| formula | system | theory | remark | log10 of the reaction rate per free site (s⁻¹) from the gas at 1 Torr and 250 °C | log10 of the reaction rate per free site (s⁻¹) from the gas at 1 Torr and 600 °C | log10 of the surface reaction rate constant in s⁻¹ at 25 °C, from the adsorbed state | log10 of the surface reaction rate constant in s⁻¹ at 250 °C, from the adsorbed state | log10 of the surface reaction rate constant in s⁻¹ at 600 °C, from the adsorbed state |
|---|---|---|---|---|---|---|---|---|
| tetragonal α-cristobalite SiO₂(101) slab covered by 2.4 OSi(CH3)3 and 2.4 OH per nm² | etch step (*O)Si(CH3)3 + H2O(g) → (*O)Si(CH3)2(OH) + CH4(g) (H2O replacing CH3), 1.63 nm² cell | transition-state theory on HSE06-D3(BJ)//r²SCAN+rVV10 | r2SCAN+rVV10 missed its lab check on barriers | -13.9 | -7.5 | -26.0 | -9.5 | -0.7 |